Computed values

compound  space group  functional  remark  enthalpy of formation [eV per atom]
ZrSn2S6  P-31c  r2SCAN+rVV10  doubtful: it includes the strain energy of another functional's geometry  -0.95
Hg3Mn4S3Te4  R3m  r²SCAN  -  -0.48
Bi2SO6  Cmce  r²SCAN  -  -0.99
SnHg2ZnTe4  R3m  r²SCAN  -  -0.20
Li3Au8  C2/m  SevenNet-0 (machine-learned potential)  -  -0.36
ordered Ga1.5Al1.5N2P  P3m1  HSE  doubtful: it includes the strain energy of another functional's geometry  -0.67
Ta2SnSe4  Imm2  SOGGA  doubtful: it includes the strain energy of another functional's geometry  -0.71
Lu2NiAl4Si2  I4/mmm  MACE-MPA-0 (machine-learned potential)  -  -0.58
InB4NP4  R3m  r²SCAN  -  -0.14
Ag6CdIn  P4/mmm  DFT-LDA  -  -0.06
RbBiCl6  R-3m  HSE  -  -0.92
ordered PbCd0.5Zn0.5Se2  P3m1  GGA-PBEsol  -  -0.42
Rb2KAu3Sb2  R-3m  GGA-PBEsol  -  -0.40
ordered Mo3Sn0.5Si0.5  P4/mmm  rMS-RPBEl  -  0.10
MgAl2GeO6  R-3  DFT-LDA  -  -2.89
SrInN  P4/nmm  r2SCAN+rVV10  -  -0.67
Co5Cu  P2/m  GGA-PBEsol  -  0.08
WSb2  I4/mcm  SevenNet-l3i5 (machine-learned potential)  -  0.26
GaB2NAs2  P3m1  r²SCAN  -  -0.26
MgZr3Ir2NiGa2  Amm2  HSE  -  -0.80
AgAlGeS4  C2  HSE  -  -0.61
ScPt5In2  I4/mmm  PET-OMat-S (machine-learned potential)  -  -0.69
MoInO4  P-3m1  HSE  -  -1.80
Ta2Cu3  I4/mmm  BLYP  doubtful: it includes the strain energy of another functional's geometry  0.13